{"formula": "gas-phase addition pathway from RuOF4 + N2H4 to Ru(NH2NH)(OH)F4", "xc": "ωB97X-D3(BJ)", "remark": "spin-contaminated", "Hirshfeld charge on the Ru in the product [e]": 0.85}